1. Hf4Ni3Au in Pm: DFT-HSE06 calculated band gap 0.00 eV
2. RuBiSb in P21/c, (010) surface plane, slab thickness = 6.8 Å: HSE12s calculated band gap 0.24 eV